- RbKRhF6 in F-43m, +1.5% uniaxial strain along [001]: DFT-PBE DOS within ~0.2 eV of EF 0.801 states/eV per atom, degree of spin polarisation around EF -99.58 %, largest local magnetic moment (spin contribution) 0.678 μ_B
- orthorhombic AgInSeTe in I212121, #24, (001)-plane biaxial strain: -1.6%: DFT-PBE longest center-to-vertex distance in the Te coordination polyhedron 2.825 Å, strain perpendicular to the (001) plane 2.233 %